Calculated properties

SeS2 in C2 by r2SCAN+rVV10 => energy of formation 0.07 eV per atom
KTP-type KGaPO4F by r2SCAN => energy of formation -2.55 eV per atom